Simulation summary

We ran DFT-PBEsol on AgLaO2 (silver lanthanum oxide) (No. 166) (lattice parameters set to KLaO2 values) and found that its hole mass (harmonic mean over directions) is 0.973 m_e. We ran DFT-r2SCAN on InAlSb2 (P-4m2) (+0.8% uniaxial strain along [001]) and found that its hole mass (harmonic mean over directions) is 0.121 m_e, its energy relative to the unstrained cell is 0.317 meV/atom and its uniaxial stress, positive in tension is 0.401 GPa. We ran LDA (VWN) on Ga2SeS (No. 160) (under +3.38% shear between [1-100] and [0001]) and found that its hole mass (harmonic mean over directions) is 0.264 m_e. Measurements on unstrained GaN (phase not stated) find a hole mass of 0.6 m_e (4 K). When zinc-blende GaN (F-43m) (+1% biaxial strain in the (110) plane) is calculated with DFT-r2SCAN, the hole mass (harmonic mean over directions) is 0.374 m_e, the energy relative to the unstrained cell is 2.992 meV/atom and the mean in-plane stress, positive in tension is 4.175 GPa. We ran revPBE+D3(BJ) on wurtzite AlN (P63mc) (+1% biaxial strain in the (10-10) plane) and found that its hole mass (harmonic mean over directions) is 0.678 m_e, its energy relative to the unstrained cell is 2.605 meV/atom and its mean in-plane stress, positive in tension is 3.994 GPa. When GaNbC2 (gallium niobium carbide) (No. 186) (+3% (11-20) biaxial strain) is calculated with DFT-PBEsol (remark: doubtful: the gap is so narrow that the bands may be inverted), the hole mass (harmonic mean over directions) is 0.857 m_e. When Y2TaNbO8 (yttrium tantalum niobium oxide) (No. 3) is calculated with DFT (LDA), the hole mass (harmonic mean over directions) is 1.753 m_e. When CsPbBr2Cl (No. 123) (-0.8% (100) biaxial strain) is calculated with DFT-r2SCAN, the hole mass (harmonic mean over directions) is 0.181 m_e, the energy relative to the unstrained cell is 1.140 meV/atom and the mean in-plane stress, positive in tension is -0.497 GPa. We ran PBE+D3(BJ) on Mg3Cd3S5Se (No. 156) and found that its hole mass (harmonic mean over directions) is 0.567 m_e. When PbSi4C5 (P3m1) is calculated with DFT-r2SCAN, the hole mass (harmonic mean over directions) is 0.619 m_e. We ran rev-vdW-DF2 on hexagonal BN (-1.5% (0001) biaxial strain) (remark: doubtful) and found that its hole mass (harmonic mean over directions) is 1.125 m_e. When Cd3ZnS3Se (No. 6) (uniaxial strain ∥ [010]: +1.5%) is calculated with DFT-PBEsol, the hole mass (harmonic mean over directions) is 0.325 m_e, the energy relative to the unstrained cell is 0.813 meV/atom and the uniaxial stress, positive in tension is 0.795 GPa. When AlB7P8 (No. 42) is calculated with r2SCAN+D3(BJ) (remark: doubtful), the hole mass (harmonic mean over directions) is 0.500 m_e. When Cd2Zn3S3Se2 (No. 160) (-0.8% (0001) biaxial strain) is calculated with DFT (LDA), the hole mass (harmonic mean over directions) is 0.294 m_e, the energy relative to the unstrained cell is 1.285 meV/atom and the mean in-plane stress, positive in tension is -1.018 GPa. When BaSrMoWO8 (No. 82) (lattice parameters set to BaCaMoWO8 values) is calculated with DFT-PBE (remark: doubtful), the hole mass (harmonic mean over directions) is 2.583 m_e. When beta-tridymite SiO2 (P63/mmc) (+1.6% biaxial strain in the (10-10) plane, other dimensions held) is calculated with PBE+D3(BJ) (remark: doubtful), the hole mass (harmonic mean over directions) is 1.487 m_e. We ran mBJ on CdZnS2 (cadmium zinc sulfide) (No. 156) and found that its hole mass (harmonic mean over directions) is 0.737 m_e. When Rb2TlBiCl6 (rubidium thallium bismuth chloride) (No. 225) (lattice parameters set to Cs2TlBiCl6 values) is calculated with DFT-PBEsol, the hole mass (harmonic mean over directions) is 0.180 m_e. We ran SCAN on Cd3ZnSeTe3 (No. 160) (at a pressure of 1.5 GPa) and found that its hole mass (harmonic mean over directions) is 0.213 m_e. When LiAuO (lithium gold oxide) (No. 70) is calculated with PBE+D3(BJ), the hole mass (harmonic mean over directions) is 0.215 m_e. When PbCa2F6 (lead calcium fluoride) (No. 164) is calculated with DFT-PBEsol, the hole mass (harmonic mean over directions) is 4.410 m_e, the shear modulus (Hill average) is 31.41 GPa, the Young's modulus (Hill average) is 83.46 GPa, the elastic constant C11 is 115.3 GPa and the elastic constant C12 is 60.32 GPa. We ran DFT-r2SCAN on Pb2HfSnO6 (lead hafnium tin oxide) (No. 123) (remark: doubtful) and found that its hole mass (harmonic mean over directions) is 1.661 m_e. When NiSnCl6 (nickel tin chloride) (No. 146) (lattice parameters set to NiSnBr6 values) is calculated with DFT (LDA) (remark: doubtful), the hole mass (harmonic mean over directions) is 5.069 m_e. We ran DFT-PBEsol on α-Cr2O3 (-0.5% (11-20) biaxial strain) (remark: doubtful) and found that its hole mass (harmonic mean over directions) is 2.496 m_e. As measured, unstrained TiO2 (anatase, I41/amd) has a hole mass of 0.8 m_e. When TiO2 (titanium oxide) (No. 181) (-3% (0001) biaxial strain) is calculated with GFN1-xTB (tight binding), the hole mass (harmonic mean over directions) is 2.666 m_e, the energy relative to the unstrained cell is 5.734 meV/atom and the mean in-plane stress, positive in tension is -1.802 GPa. We ran DFT-PBEsol on GaInN2 (gallium indium nitride) (No. 166) (remark: doubtful) and found that its hole mass (harmonic mean over directions) is 0.588 m_e. We ran GLLB-SC on a free-standing 2D crystal of SnGeBi4Se8 and found that its hole mass (harmonic mean over directions) is 0.583 m_e. When PbSnOCl2 (No. 59) is calculated with DFT-PBEsol, the hole mass (harmonic mean over directions) is 0.910 m_e. We ran DFT (LDA) on Mg6Zn2Te7Se (No. 44) (-2.25% biaxial (001) strain at constant perpendicular cell length) and found that its hole mass (harmonic mean over directions) is 0.423 m_e. We ran DFT-PBE on LiPSe2 (No. 9) and found that its hole mass (harmonic mean over directions) is 0.578 m_e, its shear modulus (Hill average) is 13.54 GPa, its Young's modulus (Hill average) is 32.94 GPa, its Poisson's ratio (Hill average) is 0.217 and its longitudinal speed of sound in a polycrystal is 3.182 km/s. When Be2Cd2Se3Te (No. 25) is calculated with GLLB-SC (remark: doubtful), the hole mass (harmonic mean over directions) is 0.557 m_e. When AsTaO4 (No. 52) is calculated with DFT-r2SCAN (remark: doubtful), the hole mass (harmonic mean over directions) is 3.591 m_e.